YAP (YAlO3); PW91 (remark: doubtful: it includes the strain energy of another functional's geometry); structural energy difference relative to the Pm-3m form: -133.0 meV/atom
tetragonal PbTiO3 [P4mm]; DFT-r2SCAN (remark: doubtful: it includes the strain energy of another functional's geometry); structural energy difference relative to the Pm-3m form: -27.06 meV/atom
PbHfO3 [I4/m]; MACE-MPA-0 (machine-learned potential); structural energy difference relative to the Pm-3m form: 11.84 meV/atom